Simulation summary

| Formula | Symmetry | Method | Result | lab value |
|---|---|---|---|---|
| AuSbI$_3$Br | P2$_1$ | DFT-r2SCAN | energy of formation -0.31 eV per atom | - |
| LiZnSiPN$_4$ | Pc | DFT-HSE06 | computed least direct gap 6.29 eV | - |
| Ba$_3$Au | R-3m | DFT-PBE | volume 54.4 Å³ per atom | - |
| Sc3Ru3BAs2 | P-62m | r2SCAN, from the Fermi surface | mean plasma frequency 2.77 eV | - |
| yttrium oxybromide | P4/nmm | DFT-HSE06 | computed least direct gap 5.78 eV | - |
| H$_2$B$_2$P$_2$O$_7$ | C2 | DFT-HSE06 | computed least direct gap 8.05 eV | - |
| Na$_2$Li$_3$Hg$_2$Bi$_5$ | I4mm | r2SCAN+rVV10 | volume 25.3 Å³ per atom | - |
| 8H-zinc sulfide | - | DFT-r2SCAN | mean electron mass 0.21 electron masses | ZnS (phase not stated): electron mass 0.28 m_e (at Γ) |
| ThCO$_4$ | I4$_1$/amd | DFT-r2SCAN | volume 11.7 Å³ per atom | - |
| SrIr$_2$Ge$_2$ | I4/mmm | DFT-r2SCAN | density 10.77 g/cm³; energy above competing phases -96 meV/atom; cohesive energy 5.48 eV/atom; states at Fermi level 0.23 per eV per atom | - |
| cesium calcium tantalum oxide (CsCaTaO4) | I-4, #82 | DFT-r2SCAN | static permittivity 5.4 | - |
| thallium thiocyanate | Pbcm | DFT-r2SCAN | electronic permittivity by r2SCAN 4.43 | - |